| Crystal | Space group | Method | Result |
|---|---|---|---|
| LaCuNb2O7Cl | P4/mmm | PBEsol | net magnetic moment μ 0.04 Bohr magnetons per atom |
| Sr2BiSbO6 | R-3 | HSE06+BSE | optical reflectance for 589 nm light 16.16 %; n(589 nm) 2.344 |
| LiIrSn2 | Cmcm | PBEsol | optical reflectance for 589 nm light 49.24 %; n(589 nm) 2.507; Im(ñ) at 589 nm 2.731; n(193 nm) 1.491; Im(ñ) at 193 nm 2.199 |
| Ti3Ge | Pm-3n | PBEsol+DMFT | max. long-lived d moment (PM state) 0.286 μB; maximum short-time (τ = 0) d-shell moment 1.670 μB; ratio of the quasiparticle effective mass to the band mass 1.293 |
| CrTi5MoN7 | R3m | PBEsol+DMFT | max. long-lived d moment (PM state) 2.039 μB; maximum short-time (τ = 0) d-shell moment 2.540 μB |
| TiVGe | I4/mmm | MACE-MPA-0 (machine-learned potential) | formation energy from the elements -0.57 eV atom⁻¹ |
| Lu4SiSe3 | I4/mmm | PBEsol | density ρ 9.232 g/cc; mean nearest-neighbour distance 2.751 angstrom; length of lattice vector a 5.564 angstrom; lattice parameter c 11.21 angstrom; mean Lu-site bond distance (CN = 6) 2.790 angstrom |
| TiNi4Si5 | P4/mmm | PET-OMat-S (machine-learned potential) | lowest optical phonon frequency at Γ (imaginary shown as negative) 30.31 cm-1 |